Calculated properties

rhombohedral ZnGeBr6 in R3, nanosheet, 2 layers by PBEsol+D3 => electron affinity 5.55 eV
trirutile-type magnesium ditantalate, (100) slab, 9.5 Å film by HSE06@PBE => electron affinity 4.20 eV